Simulation summary

## CaO2H2(0001) (P-3m1)/MgB7(001) (Imma) stack
r2SCAN+rVV10 with HSE06 band edges results
valence offset (film less substrate): -3.52 eV
conduction offset (film less substrate): 0.469 eV

## Co2FeAl(110) (Fm-3m)/LaGaO3(100) (Pnma) stack
r2SCAN+rVV10 with HSE06 band edges results
remark: this method failed a lab check: a barrier's change between two metals on one substrate
electron barrier: 1.95 eV
hole barrier: 3.55 eV

## SrLaScSiO6 (F-43m)
r²SCAN results
net magnetic moment: 0.00 μB per atom

## ZrTi4N (C2/c, monoclinic)
r²SCAN results
formation energy: -0.68 eV per atom

## NaLaO2 (I41/amd, tetragonal)
HSE06 results
calculated band gap: 4.63 eV

## ScB2(11-20) (P6/mmm) grown on MgS(100) (Fm-3m)
r2SCAN+rVV10 results
shortest distance across: 2.47 Å
interface dipole: -0.177 eV

## SrZrN2(10-14) (R-3m) grown on Zr3N4(101) (Pnma)
r2SCAN+rVV10 results
work of separation: 1.88 J/m²
shortest distance across: 2.12 Å

## Ta2AlC(0001) (P63/mmc)/Ge3N4(10-10) (P31c) stack
r2SCAN+rVV10 with HSE06 band edges results
remark: this method failed a lab check: a barrier's change between two metals on one substrate
electron barrier: 1.13 eV
hole barrier: 2.69 eV

## ScRe2 (P63/mmc, hexagonal)
r²SCAN results
net magnetic moment: 0.00 μB per atom

## Gd3NbO7(100) (Cmcm) grown on InP(110) (F-43m)
r2SCAN+rVV10 results
work of separation: 1.19 J/m²
shortest distance across: 2.08 Å

## Fd-3m C(110) on Ia-3 Sc2O3(110)
r2SCAN+rVV10 with HSE06 band edges results
valence offset (film less substrate): 1.69 eV
conduction offset (film less substrate): 1.30 eV

## YGa2 (I41/amd, tetragonal)
r²SCAN results
bulk modulus: 84 GPa

## a-SiO2/a-HfO2 interface with Ba–Cs oxide interlayer (cation ratio 75:25)
r²SCAN results
remark: a learned potential made the glass
threshold shift: -1.54 V
added thickness: 3.31 Å
energy per cation from its crystalline oxide: -1.47 eV

## I4/mcm CoSn2(110) on P42/mnm MgSb2O6(101), fit 2
r2SCAN+rVV10 with HSE06 band edges results
remark: this method failed a lab check: a barrier's change between two metals on one substrate
electron barrier: -0.0157 eV
hole barrier: 3.29 eV

## SrMg2N2(0001) (P-3m1) grown on RbHoSe2(11-20) (R-3m), fit 2
r2SCAN+rVV10 results
work of separation: 0.804 J/m²
shortest distance across: 2.21 Å
interface dipole: -0.680 eV

## Al(110) (Fm-3m)/GeO2(110) (P42/mnm) stack, fit 3
r2SCAN+rVV10 with HSE06 band edges results
remark: this method failed a lab check: a barrier's change between two metals on one substrate
electron barrier: 0.286 eV
hole barrier: 3.46 eV